Tl2ZnSnSe4 in I-42m | DFT-PBEsol | calculated minimum direct band gap: 0.265 eV
SrFe2O6 in P-31m | PBEsol+U+SOC | magnetic moment: 0.67 μB per atom
RbMg4Bi3 in P4/mmm, Na atom occupying a Rb lattice site (Na_Rb), 1 in 4 | DFT (r2SCAN) | unit-cell parameter a: 4.796 Å | length of lattice vector c: 11.29 Å | average nearest-neighbor distance at the 20-coordinate dopant site: 4.348 Å | relative change in volume per atom: -1.374 %
TiSi2 in P3212, Ca substituting for Ti, 1 in 9 | DFT (LDA) | electronic density of states near the Fermi level (within about 0.4 eV): 0.502 states/eV per atom
Ir2ZnGa in Fm-3m, neutral Ga vacancy, 32-atom cell, from the pure elements | MS-B86bl (remark: doubtful: it includes the strain energy of another functional's geometry) | formation energy: 3.83 eV
Heusler FeCo2Ge in Fm-3m, Ag substituting for Fe, 1 in 8 | DFT (r2SCAN) (remark: doubtful) | spin polarisation near the Fermi level: 21.67 %
Ag6Cu in R-3m, (11-20) surface plane, 5.7 Å film | hybrid DFT (HSE06) | calculated band-gap energy: 0.00 eV
AlGa4NP4 in Cm | DFT-PBEsol | volume per atom: 18.0 A^3/atom